Simulation summary

Within ωB97M-V//ωB97X-D3(BJ), gaseous BHMeCl (name: chloro(methyl)borane) (remark: the ion is at best metastable) is found to have a B 2p share of the extra electron's orbital in the relaxed anion of 64 %, a Cl 3p share of the extra electron's orbital in the relaxed anion of 8 %, a H 1s share of the extra electron's orbital in the relaxed anion of 8 %, a B 2s share of the extra electron's orbital in the relaxed anion of 6 %, a share of the extra electron's orbital in the relaxed anion that lies outside the free atoms' occupied shells of 13 % and a root-mean-square radius of the extra electron's orbital in the relaxed anion of 2.1 Å.
Within ωB97M-V//ωB97X-D3(BJ), gaseous BI (name: boron monoiodide) is found to have a B 2p share of the extra electron's orbital in the relaxed anion of 87 %, a I 5p share of the extra electron's orbital in the relaxed anion of 8 %, a share of the extra electron's orbital in the relaxed anion that lies outside the free atoms' occupied shells of 5 % and a root-mean-square radius of the extra electron's orbital in the relaxed anion of 1.9 Å.
gaseous BHBr2 (name: dibromoborane) was studied in ωB97M-V//ωB97X-D3(BJ), where its B 2p share of the extra electron's orbital in the relaxed anion equals 55 %, its Br 4p share of the extra electron's orbital in the relaxed anion equals 21 %, its B 2s share of the extra electron's orbital in the relaxed anion equals 12 %, its share of the extra electron's orbital in the relaxed anion that lies outside the free atoms' occupied shells equals 11 % and its root-mean-square radius of the extra electron's orbital in the relaxed anion equals 1.9 Å.
gaseous B(CF3)3 (name: tris(trifluoromethyl)borane) was studied in ωB97M-V//ωB97X-D3(BJ), where its B 2p share of the extra electron's orbital in the relaxed anion equals 64 %, its F 2p share of the extra electron's orbital in the relaxed anion equals 13 %, its C 2p share of the extra electron's orbital in the relaxed anion equals 8 %, its share of the extra electron's orbital in the relaxed anion that lies outside the free atoms' occupied shells equals 12 % and its root-mean-square radius of the extra electron's orbital in the relaxed anion equals 1.6 Å.
gaseous BCl(NEt2) (name: chloro(diethylamido)boron) was studied in ωB97M-V//ωB97X-D3(BJ), where its B 2p share of the extra electron's orbital in the relaxed anion equals 41 %, its B 2s share of the extra electron's orbital in the relaxed anion equals 36 %, its Cl 3p share of the extra electron's orbital in the relaxed anion equals 9 %, its share of the extra electron's orbital in the relaxed anion that lies outside the free atoms' occupied shells equals 7 % and its root-mean-square radius of the extra electron's orbital in the relaxed anion equals 1.8 Å.
gaseous BH2(SiH3) (name: (silyl)borane) was studied in ωB97M-V//ωB97X-D3(BJ), where its B 2p share of the extra electron's orbital in the relaxed anion equals 83 %, its H 1s share of the extra electron's orbital in the relaxed anion equals 10 %, its share of the extra electron's orbital in the relaxed anion that lies outside the free atoms' occupied shells equals 4 % and its root-mean-square radius of the extra electron's orbital in the relaxed anion equals 1.9 Å.
gaseous BHEt (name: ethylhydridoboron) was studied in ωB97M-V//ωB97X-D3(BJ) (remark: a ground state's spin is unsure), where its B 2p share of the extra electron's orbital in the relaxed anion equals 59 %, its B 2s share of the extra electron's orbital in the relaxed anion equals 21 %, its H 1s share of the extra electron's orbital in the relaxed anion equals 8 %, its share of the extra electron's orbital in the relaxed anion that lies outside the free atoms' occupied shells equals 10 % and its root-mean-square radius of the extra electron's orbital in the relaxed anion equals 2.0 Å.
gaseous BFI2 (name: fluorodiiodoborane) was studied in ωB97M-V//ωB97X-D3(BJ), where its B 2p share of the extra electron's orbital in the relaxed anion equals 33 %, its I 5p share of the extra electron's orbital in the relaxed anion equals 28 %, its B 2s share of the extra electron's orbital in the relaxed anion equals 23 %, its F 2p share of the extra electron's orbital in the relaxed anion equals 5 %, its share of the extra electron's orbital in the relaxed anion that lies outside the free atoms' occupied shells equals 10 % and its root-mean-square radius of the extra electron's orbital in the relaxed anion equals 2.1 Å.